Computed values

| Crystal | System | Theory | Remark | Gibbs energy of the reactant complex relative to the separated reactants (25 °C) [kJ/mol] | Gibbs energy of the first transition state relative to the separated reactants (Si-O forms, 25 °C) [kJ/mol] | Gibbs energy of the first intermediate relative to the separated reactants (adduct, 25 °C) [kJ/mol] | Gibbs energy of the second transition state relative to the separated reactants (H transfer, 25 °C) [kJ/mol] | Gibbs energy of the second intermediate relative to the separated reactants (adduct, 25 °C) [kJ/mol] | Gibbs energy of the third transition state relative to the separated reactants (Si-N breaks, 25 °C) [kJ/mol] |
|---|---|---|---|---|---|---|---|---|---|
| Si-N bond scission by aqueous H3PO4 in Si(NH2)(OH)2-NHSiH3 (a model cluster for Si3N4) | 3 further explicit waters, etchant at 1 mol/L, associative path | PBE0-D3(BJ)/SMD//B3LYP-D4 | this method missed its lab check | -21.3 | 8.3 | -36.9 | -15.8 | -38.2 | -15.1 |